DFT results

HSE06 ΔSCF on r²SCAN+rVV10 geometries gives a surface Ge atom (bonded to 3 Ge, and to Ga of the adsorbate; 0.2 Å below the adsorbate-free surface's top heavy atom) beside intact adsorbed GaEt3 on bare Ge(100), with buckled dimers (p(2×2)) (coverage 0.78 per nm²) (remark: its lab check passed, but had no case like this; a 3p hole stands in for the 3d one; at best metastable, as a reacted form is lower) a core-level Ge 3d5/2 binding energy (from the vacuum level of the adsorbate-free surface, calibrated to one measured line) of 33.49 eV and a core-level Ge 3d5/2 binding-energy shift (relative to the substrate's own line) of -0.33 eV.